N on the C site (next to 1 H) in LiC2HO2 (#2) (1 out of 12) was studied in DFT (PBEsol), where its substitution energy E_sub equals -0.57 eV.

Within DFT (r2SCAN), NbTa4VC6 (#156) is found to have a DOS within ~0.4 eV of EF of 0.345 states/eV per atom.